Calculated properties

formula	system	method	remark	result
reaction in which H2SO5 oxidizes the Si-Si bond of the silicon model cluster Si(SiH3)3-SiH3 in water	3 further explicit waters, etchant at 1 mol/L, its parts already together, one-step oxidation	r2SCAN-D4/SMD//B3LYP-D4	this method missed its lab check; the change with temperature is unreliable; another saddle is lower in this method	log10 of the Eyring rate per bond in s⁻¹ (80 °C, 1 mol/L of preassociated etchant) -2.4; log10 of the Eyring rate per bond in s⁻¹ (130 °C, 1 mol/L of preassociated etchant) -1.7
the aqueous cleavage of the Ge-Si bond of GeH2-Si on an edge of a ten-atom cage cut from silicon and capped with H, as on a (100) face, with Si elsewhere (a cluster model of SiGe) by HF2⁻	3 further explicit waters, etchant at 1 mol/L, direct path with no adduct	r2SCAN-D4/SMD//B3LYP-D4	this method missed its lab check; the change with temperature is unreliable; ωB97M-V's barriers for Ge and SiGe are far above those from measured etch rates	log10 of the Eyring rate per bond in s⁻¹ (80 °C, 1 mol/L of etchant) -10.8
the aqueous cleavage of the Ge-Ge bond of Ge(SiH3)2(OH)-GeH3 (a cluster model of SiGe) by HF2⁻	3 further explicit waters, etchant at 1 mol/L, direct path with no adduct	r2SCAN-D4/SMD//B3LYP-D4	this method missed its lab check; ωB97M-V's barriers for Ge and SiGe are far above those from measured etch rates	log10 of the Eyring rate per bond in s⁻¹ (25 °C, 1 mol/L of etchant) -8.6
the aqueous cleavage of the Si-N bond of Si(OH)3-N(CH3)SiH3 (a cluster model of SiCN) by HF	3 further explicit waters, etchant at 1 mol/L, associative path	ωB97M-V/C-PCM//B3LYP-D4	this method missed its lab check; the change with temperature is unreliable; ωB97M-V's Si-N barriers are far below those from measured etch rates	log10 of the Eyring rate per bond in s⁻¹ (80 °C, 1 mol/L of etchant) 5.7
cleavage of the Sn–O bond in the tin-oxo resist model cluster Sn(OH)3-OSn(OH)2CH3 by aqueous H3PO4	3 further explicit waters, etchant at 1 mol/L, a path on which the metal first binds the new group	ωB97M-V/C-PCM//B3LYP-D4	this method missed its lab check; the change with temperature is unreliable; rough, as its top isn't a saddle; the metal has fewer neighbors than in many solids, so may react far more easily than its film; the metal may hold too few waters; ωB97M-V's barriers on metals are below measured ones; forms with a further bridge, which can be much lower, were left out	log10 of the Eyring rate per bond in s⁻¹ (80 °C, 1 mol/L of etchant) 5.2; log10 of the Eyring rate per bond in s⁻¹ (160 °C, 1 mol/L of etchant) 6.5
wet-etch step in which F⁻(aq) cleaves the Si-Si bond of SiF3-Si(SiH3)2GeH3 (cluster model of SiGe)	3 further explicit waters, etchant at 1 mol/L, associative path	LC-ωPBE-D3(BJ)/SMD//B3LYP-D4	this method missed its lab check; the change with temperature is unreliable; the vibrations don't confirm a saddle	log10 of the Eyring rate per bond in s⁻¹ (80 °C, 1 mol/L of etchant) 3.3
aqueous reaction Si(CH3)(OH)2-OSiH3 + H2O (Si–O cleavage, low-k organosilicate cluster model)	no further explicit waters, etchant at 1 mol/L, associative path	DLPNO-CCSD(T)/CBS//B3LYP-D4 plus ωB97M-V/SMD solvation	this method missed its lab check; the change with temperature is unreliable	log10 of the Eyring rate per bond in s⁻¹ (80 °C, in pure water) -11.6; log10 of the Eyring rate per bond in s⁻¹ (160 °C, in pure water) -8.0
the aqueous cleavage of the Si-C bond of SiH-CH2 at a corner of the cage Si4(CH2)6, whose other corners bear H (a cluster model of SiC) by HF2⁻	3 further explicit waters, etchant at 1 mol/L, direct path with no adduct	r2SCAN-D4/SMD//B3LYP-D4	this method missed its lab check; the change with temperature is unreliable	log10 of the Eyring rate per bond in s⁻¹ (80 °C, 1 mol/L of etchant) -11.6
aqueous cleavage of the Si-N bond of Si(SiH3)2(NH2)-NHSiH3 (a cluster model of silicon-rich nitride) by water	3 further explicit waters, in pure water, associative path	LC-ωPBE-D3(BJ)/SMD//B3LYP-D4	this method missed its lab check; the change with temperature is unreliable; ωB97M-V's Si-N barriers are far below those from measured etch rates	log10 of the Eyring rate per bond in s⁻¹ (80 °C, in pure water) 0.7; log10 of the Eyring rate per bond in s⁻¹ (160 °C, in pure water) 1.3
the aqueous oxidation of the Si-Si bond of SiF3-SiH2BH3⁻ (a cluster model of boron-doped silicon) by HO2⁻	3 further explicit waters, etchant at 1 mol/L, multistep oxidation	LC-ωPBE-D3(BJ)/SMD//B3LYP-D4	this method missed its lab check; the change with temperature is unreliable; continuum solvation is poor at so high a charge	log10 of the Eyring rate per bond in s⁻¹ (80 °C, 1 mol/L of etchant) 4.4
neutral Sc–O bond hydrolysis in Sc(OH)F(H2O)–OSc(OH)2(H2O) (Sc2O3 cluster model) in water	3 further explicit waters, in pure water, hydrolysis	LC-ωPBE-D3(BJ)/SMD//B3LYP-D4	this method missed its lab check; the change with temperature is unreliable; the metal has fewer neighbors than in many solids, so may react far more easily than its film; the metal may hold too few waters; ωB97M-V's barriers on metals are below measured ones; forms with a further bridge, which can be much lower, were left out	log10 of the Eyring rate per bond in s⁻¹ (80 °C, in pure water) 6.9
Si–N bond cleavage by aqueous HF2⁻ in the silicon nitride cluster model Si(OH)3-NHSiH3	2 further explicit waters, etchant at 1 mol/L, associative path	LC-ωPBE-D3(BJ)/SMD//B3LYP-D4	this method missed its lab check; the change with temperature is unreliable; ωB97M-V's Si-N barriers are far below those from measured etch rates	log10 of the Eyring rate per bond in s⁻¹ (80 °C, 1 mol/L of etchant) 3.5